First-principles data

Crystal & Symmetry & Case & Theory & Remark & Result & measured \\
\hline
lonsdaleite (C) & P63/mmc & (10-11) surface, 4.8 Å film, hydrogen-capped & GGA-PBE & - & conduction band minimum below the vacuum level 0.89 eV & - \\
Fe2CoNi & Pmmm & (110) surface, 4.1 Å film & GGA-PBE & - & DOS near E_F (about ±0.2 eV) 1.040 states/eV per atom; spin polarization ratio near the Fermi energy -64.94 %; maximum site-projected spin moment 2.894 Bohr magnetons & - \\
MgPb2O3 & P4mm, tetragonal & As_O center (site 3 of 3), dopant: As, 8.33% & GGA-PBE & doubtful: the moment doesn't fit the electron count, so bands are partly filled on this k-mesh & theoretical gap between the highest occupied and lowest unoccupied levels 0.000 eV & - \\
CoNi3 & Cmmm, orthorhombic & - & r2SCAN meta-GGA & - & a-axis lattice constant 4.900 angstrom; b lattice parameter 7.056 angstrom; lattice parameter c 2.450 angstrom & - \\
GeBi2S2Te2 & R3m, rhombohedral & - & DFT-LDA & without LO-TO splitting & highest-frequency Γ mode without LO–TO splitting 241 cm-1 & - \\
TaRuCo2 & P4/mmm, tetragonal & Ni_Ru center, on 1 of 8 sublattice sites & MACE-MPA-0 (machine-learned potential) & - & substitution energy -0.32 eV & - \\
HfZr3O8 & Pmm2, orthorhombic & H_i^0 center, 24-atom supercell & RPBE & - & theoretical largest gap near E_F 3.796 eV; theoretical gap between the highest occupied and lowest unoccupied levels 0.000 eV & - \\
wurtzite GaAs & P63mc & - & HSE06@PBE & - & theoretical energy band gap 1.12 eV & GaAs (F-43m): band gap 1.43 eV (bulk) \\
CaHf2O5 & Cmcm, orthorhombic & N_O center (next to 2 Ca and 2 Hf), on 1 of 20 sublattice sites & LAK & doubtful: it includes the strain energy of another functional's geometry & substitution energy 5.62 eV & - \\
In2NAs & R3m, rhombohedral & H_i^0 center, biaxially strained by -2% in the (0001) plane (ordered-cell indices), supercell of 28 atoms, chemical potentials of the pure elements & PBE+D3 & doubtful: it includes the strain energy of another functional's geometry & ΔE_f -0.12 eV & - \\
α-sodium aluminate & R-3m, rhombohedral & Ge_Al center, on 1 of 16 sublattice sites & r²SCAN+D3(BJ) & - & substitution energy 6.75 eV & - \\
Li2GaAlO4 & C2/m, monoclinic & (010) facet, 7.1 Å thick film & PBE+D3 & - & E_vac − E_VBM 5.76 eV & - \\
TiSn2S6 & C2/m, monoclinic & - & PET-MAD-S 1.6+D3(BJ) (machine-learned potential) & - & lowest zone-centre optic mode frequency (negative when imaginary) 14.80 cm-1 & - \\
Y2ScAlGa4N8 & C2/m, monoclinic & - & rev-vdW-DF2 & - & electron effective mass m* 0.51 mₑ & - \\
ZnTlGaO4 & R3m, rhombohedral & - & GGA-PBEsol & - & volume per atom 12.2 Å³ per atom & - \\
4H-zinc sulfide & P6_3mc, hexagonal & +1.6% biaxial strain in the (0001) plane & PBE+D2 & - & theoretical largest gap near E_F 2.119 eV; theoretical gap between the highest occupied and lowest unoccupied levels 2.119 eV & unstrained ZnS (4H, P63mc): band gap 3.85 eV \\
Li4Nb3Mn3Te2O16 & Cm & neutral O vacancy (site 2 of 12), 28-atom cell & r2SCAN meta-GGA & not the ground state; doubtful: the moment doesn't fit the electron count, so bands are partly filled on this k-mesh & theoretical largest gap near E_F 0.438 eV; theoretical gap between the highest occupied and lowest unoccupied levels 0.000 eV & - \\
NiAs-type MoN & P63/mmc & (10-10) surface, 7.5 Å film & GGA-PBE & doubtful: it includes the strain energy of another functional's geometry & E_surf 1.30 J/m² & - \\
HfZrTiN3 & Imm2, orthorhombic & (010) facet, 4.4 Å thick film & revPBE & - & DOS near E_F (about ±0.2 eV) 0.448 states/eV per atom & - \\
GaAlAs2 & P3m1, trigonal & Ge_Al center (site 2 of 3), dopant: Ge, 16.7% & GGA-PBEsol & - & theoretical gap between the highest occupied and lowest unoccupied levels 0.000 eV & - \\
Li2Cr3TeO8 & R-3m, rhombohedral & Mn_Cr center, on 1 of 6 sublattice sites & GGA-PBEsol & - & a-axis lattice constant 5.870 angstrom; lattice parameter c 15.29 angstrom; average distance from the dopant site to its 6 nearest neighbors 2.030 angstrom; lattice volume change on a per-atom basis 0.693 % & - \\
FeCoB2 & - & (010) film, film thickness ~8 Å, plane indexed on the ordered lattice & RPBE & - & DOS near E_F (about ±0.2 eV) 0.761 states/eV per atom; spin polarization ratio near the Fermi energy -30.41 %; maximum site-projected spin moment 2.036 Bohr magnetons & - \\
chalcopyrite cadmium germanium arsenide & - & (110) facet, 4.3 Å thick film & r2SCAN meta-GGA & - & E_vac − E_VBM 5.54 eV & - \\
In4As3P & P-43m & Ge substituting for As, 1 in 12 & GGA-PBE & - & a-axis lattice constant 6.118 angstrom; average distance from the dopant site to its 4 nearest neighbors 2.628 angstrom; lattice volume change on a per-atom basis 0.093 % & - \\